* RuAl (Pm-3m, no. 221), Ta randomly substituted for Al, 11.8 per 100 lattice sites, or 24% of the Al sites, atoms at rest, averaged over directions: LDA + Kubo-Greenwood on PBEsol geometries residual resistivity ρ0 59.0 micro-ohm cm, residual resistivity per unit defect concentration 5.0 μΩ cm per % of sites